Calculated properties

With DFT-r2SCAN, we obtain for the (130) surface of SrLu11Ir12 in Cmmm an E_surf of 1.90 J/m².
Calculations on PtSi39 in I-4 with DFT-r2SCAN yield a volume per atom of 20.1 Å³ per atom.
With DFT-r2SCAN, we obtain for the (210) surface of ThTe in Pm-3m an E_surf of 0.97 J/m².
Calculations on SrAl2Se4 in Cccm with DFT-r2SCAN yield a volume per atom of 27.1 Å³ per atom.
With r²SCAN+rVV10, we obtain for RbBiF6 in R-3 a m*_DOS,e of 1.14 m_0, an effective electron mass m_n* in the direction of lowest mass of 1.19 m_0, a maximum directional electron effective mass of 1.23 m_0, a splitting between the lowest and next conduction bands at the conduction band minimum of 5.00 eV, a m*_DOS,h of 32.64 m_0 and an effective hole mass m_h* along the direction of smallest mass of 9.12 m_0.
With r²SCAN+rVV10, we obtain for trigonal Zr2Nb2Tl2C3 in P-3m1 a formation energy from the elements of -0.60 eV atom⁻¹.
Calculations on the (0 1 0) surface plane of orthorhombic Ce2Ni7RhP in Amm2 with RPBE yield an E_ad of N using RPBE of -0.90 eV.
With DFT-r2SCAN, we obtain for tetragonal RbLiWO4 in I-4 a computed band gap of 5.53 eV.
Calculations on cubic Ag2BeCl4 in Fd-3m with PBE0 yield a net magnetic moment μ of 0.00 Bohr magnetons per atom.
With DFT-r2SCAN, we obtain for the (111) surface of L12 Pt3Ga in Pm-3m an E_surf of 1.61 J/m².
Calculations on trigonal Sc2O2Se in P-3m1 with DFT-PBEsol yield a computed smallest valence-to-conduction band separation at the same k-point of 1.98 eV.
With DFT-r2SCAN, we obtain for Li3Pd in Fm-3m a density of 3.65 g/cm³, an energy relative to competing phases of 4 meV/atom, an E_coh per atom of 2.47 eV atom⁻¹ and a total density of states (TDOS) at E_F of 0.25 per eV per atom.